Computed values

Si2CGe (P3m1)
functional: GGA-PBE
a: 3.468 Å
length of lattice vector c: 5.978 Å

Si3GeSn2 (P3m1), (11-20) surface, 8.4 Å film, hydrogen-capped
functional: GGA-PBE
computed minimum vertical band gap: 1.272 eV

MgO, (001) film, about 8 Å thick, with Cd for the outermost Mg
functional: LDA
mean nearest-neighbour distance: 2.087 Å
thickness d from the bottommost to the topmost atom: 6.934 Å
minimum distance d<sub>min</sub> from a substitution site to any atom in the rest of the slab: 2.092 Å

hcp Ru (P63/mmc), Pt substituting for Ru, 1 in 36
functional: GGA-PBE
density of electronic states g(E) within roughly 0.4 eV on either side of the Fermi level: 0.829 states/eV per atom

2H-WSe<sub>2</sub> (P6<sub>3</sub>/mmc, #194), arsenic at the selenium position (As<sub>Se</sub>), under +4.5% of biaxial strain in the (0001) plane, 1 in 16
functional: PBE+D3(BJ)
remark: doubtful
total spin magnetic moment of the cell: 0.094 Bohr magnetons
highest spin moment of any atom: 0.012 Bohr magnetons

Sc2In3AlN6, (010) film, about 10 Å thick (on the ordered crystal's own axes)
functional: LDA
VBM depth below vacuum: 4.3 eV

HfSnC2 (Cm)
functional: GGA-PBE
mean separation ⟨d⟩ between tin and its 4 closest neighbors: 2.208 Å
mean separation ⟨d⟩ between hafnium and its 4 closest neighbors: 2.182 Å

PtZrSi (F-43m, #216), (110)-oriented surface, 6.5 Å film
functional: PET-OMat-S+D3(BJ) (machine-learned potential)
surface energy γ: 2.4 J m-2